DFT (r2SCAN) run on tetragonal (P42/nmc) HfO2 with Y on 6.25% of the cation sites and compensating vacancies on 1.56% of the O sites, clamped to the polar phase's (001) plane at 0% biaxial strain, in its own lowest orientation, one quasi-random Hf30Y2O63 cell (remark: not checked against measurements; the tetragonal cell is distorted, and is tetragonal only on average) finished: bpc (apc ≤ bpc ≤ cpc) = 5.101 Å